DFT results

At the r2SCAN meta-GGA level, Ca2Pd2As (Immm, no. 71) shows a mean Bader basin volume (Ca) of 14.0 Å³, a mean Bader basin volume (Pd) of 24.6 Å³ and a mean Bader basin volume (As) of 27.2 Å³.